Computed values

SevenNet-l3i5+D3(BJ) (machine-learned potential) run on KSnFI2 (P2_1/m, #11), under biaxial strain of +1.5% in the (001) plane (remark: doubtful: it relaxed to a cell whose proportions differ from the given one's by over 8%; without LO-TO splitting) finished: highest Γ-point phonon frequency = 327 cm-1
HSE12s run on VWCuPt (Pmmm, #47) (remark: without LO-TO splitting) finished: highest Γ-point phonon frequency = 254 cm-1